WHf₂Se₃Te₃ in #156 | r2SCAN+rVV10 | volume: 26 Å^3/atom